Calculations on the reaction Si-O + HCl → Si-Cl + H-O of one molecule with one Si-O bond in densified amorphous SiO2 (at one 1.64 Å bond picked for a low transition state, with the attacked Si bonded to 4 O, and the leaving O to 2 Si at an angle of 133° to the bond) with r²SCAN on r²SCAN+rVV10 geometries (remark: the same calculation in r2SCAN+rVV10 missed its lab check on reaction energies; the glass is a bond-switching model) yield an energy of reaction from the separated gas molecule and glass, negative when energetically favored of 0.66 eV.
Calculations on one Kr atom in hydrogenated amorphous silicon, with 10% H (modelled as H12Si108) (at one cell's bottleneck, in a ring of 8 Si atoms, centred 1.65 Å from the nearest atom of the undisturbed glass, closest contact Kr to H 2.54 Å, at the transition state) with r²SCAN+rVV10 (remark: a learned potential made the glass; bonds of the glass change; a lower path may be missing) yield a highest harmonic normal-mode frequency of the gas species with the glass network fixed of 210 1/cm and a 2nd highest harmonic frequency of the guest (host atoms fixed) of 150 1/cm.
With DFT-HSE06, we obtain for an N dangling bond + H, backed by two Si, near the interface of Si3N4 on polar Al0.25Ga0.75N faces (3.3 Å into a-Si3N4 from interface 1, where Si3N4 meets the metal-polar (0001) face of Al0.25Ga0.75N) (remark: one site in one model) a total spin magnetic moment (q = 0) of 0.00 μB.
With DFT-r2SCAN, we obtain for a Ga atom (neighbours O at 1.85, 1.86 and 1.95 Å; H at 1.61 Å; nearest metal Ga at 3.11 Å; 1.61 Å from the defect) at an O vacancy holding two H (charge +2; as one H on metal and a hydroxyl; the missing O was bonded to 2 Ga and 1 Zn; nearest metals Ga at 1.8 Å, Ga at 1.9 Å, Zn at 2.6 Å, Ga at 2.9 Å and Ga at 3.7 Å) in amorphous oxide with a metal composition of In:Ga:Zn = 1:4:1 (remark: such values missed their lab check; a learned potential made the glass; the sign means little, as η is near 1) a ⁷¹Ga quadrupole coupling C_Q (eQV_zz/h) of 18.7 MHz and a quadrupole asymmetry parameter η of 0.99.